* NaLaScNbO6 [C2/m], Ca substituting for La, 1 in 4: GGA-PBEsol theoretical gap between filled and empty levels 0.000 eV
* orthorhombic HfSiO4 [Cmmm, No. 65], chlorine substituting for oxygen (next to 2 Si), x_Cl = 25%: PW91 theoretical gap between filled and empty levels 0.000 eV
* CsSbO3 [Pm-3m], W substituting for Sb, 1 in 8: LAK theoretical gap between filled and empty levels 0.000 eV
* trigonal In2GaSbAs2 [P3m1, No. 156], neutral antisite indium on the arsenic sublattice (site 3 of 4), periodic cell with 48 atoms: BLYP (remark: doubtful: the moment doesn't fit the electron count, so bands are partly filled on this k-mesh) theoretical gap between filled and empty levels 0.000 eV
* tetragonal Ge4Si [I-4m2, No. 119], neutral germanium vacancy (site 2 of 5), periodic cell with 50 atoms: optB88-vdW theoretical gap between filled and empty levels 0.000 eV
* trigonal WMoS4 (tungsten molybdenum sulfide) [P-3m1, No. 164], neutral antisite sulfur on the tungsten sublattice, periodic cell with 48 atoms: PBE+D3(BJ) theoretical gap between filled and empty levels 0.149 eV
* trigonal Sn3Ge4Si5 [P3m1, No. 156], gallium substituting for tin (next to 3 Si and 1 Sn), x_Ga = 11.1%: DFT-LDA theoretical gap between filled and empty levels 0.000 eV
* orthorhombic SnSi5 (tin silicide) [Imm2, No. 44], aluminum substituting for silicon (next to 4 Si), x_Al = 20%: r2SCAN meta-GGA theoretical gap between filled and empty levels 0.000 eV